Computed values

1. Pb2BiPO6 (P4/mmm): MACE-MPA-0 (machine-learned potential) (remark: without LO-TO splitting) maximum zone-center phonon frequency (no LO-TO splitting) 995 cm⁻¹
2. Ba2ScSbS6 (Fm-3m): PET-OMat-S (machine-learned potential) (remark: without LO-TO splitting) maximum zone-center phonon frequency (no LO-TO splitting) 372 cm⁻¹